GaMe3 adsorbed on hydroxylated α-Al2O3(0001), with 15.3 bridging OH per nm², intact molecule, surface coverage 0.73 nm^-2
functional: rev-vdW-DF2//r2SCAN+rVV10
remark: not checked against measurements
E_ad (negative values indicate attraction to the surface): -0.99 eV